Ag2O (110) covered by Ag (110) by r2SCAN+rVV10 with HSE06 band edges (remark: this method failed a lab check: a barrier's change between two metals on one substrate) => electron barrier 0.252 eV, hole barrier 0.779 eV
Si2N2O (100) covered by PtCoO2 (0001) by r2SCAN+rVV10 with HSE06 band edges (remark: this method failed a lab check: a barrier's change between two metals on one substrate) => electron barrier 4.44 eV, hole barrier 2.21 eV
CaMg2Bi2 (0001) covered by NbO (110) by r2SCAN+rVV10 with HSE06 band edges (remark: this method failed a lab check: a barrier's change between two metals on one substrate) => electron barrier 0.391 eV
tetragonal GeO2 (100) covered by RuAl (100), coincidence cell 2 by r2SCAN+rVV10 with HSE06 band edges (remark: this method failed a lab check: a barrier's change between two metals on one substrate) => electron barrier 0.204 eV, hole barrier 3.55 eV
Sc3Si5/GaP (100) interface by r2SCAN with HSE06 band edges (remark: this method failed a lab check: a barrier's change between two contacts on one III–V crystal; this method failed a lab check: a barrier's change between two nitrides or other such compounds on Si or Ge) => electron barrier 0.946 eV, hole barrier 1.29 eV
1L-WSe2 supported on Al (111) by r2SCAN+rVV10 with HSE06 band edges (remark: this method failed a lab check: a barrier's change between two contacts, against spectra) => electron barrier 0.663 eV, hole barrier 1.09 eV
InSbS3 (001) covered by Nb5Se4 (110) by r2SCAN+rVV10 with HSE06 band edges (remark: this method failed a lab check: a barrier's change between two metals on one substrate) => electron barrier -0.0211 eV, hole barrier 2.17 eV
AgAlSe2 (110) covered by Nb5Se4 (110), coincidence cell 2 by r2SCAN+rVV10 with HSE06 band edges (remark: this method failed a lab check: a barrier's change between two metals on one substrate) => electron barrier 0.839 eV, hole barrier 1.47 eV
amorphous In0.8Ta0.2O1.7/GaN gate stack by r2SCAN with hybrid band edges (remark: a learned potential made the glass; this method failed a lab check: barrier for electrons) => electron barrier -0.873 eV
GaSb (110) covered by Ta2Se (001) by r2SCAN+rVV10 with HSE06 band edges (remark: this method failed a lab check: a barrier's change between two metals on one substrate) => electron barrier 0.156 eV, hole barrier 0.459 eV
Zr-ended orthorhombic perovskite-structured CaZrO3 (010) covered by Mo (110) by r2SCAN+rVV10 with HSE06 band edges => electron barrier 1.71 eV
CaSe (100) covered by TiAl (001) by r2SCAN+rVV10 with HSE06 band edges (remark: this method failed a lab check: a barrier's change between two metals on one substrate) => electron barrier 0.214 eV, hole barrier 2.63 eV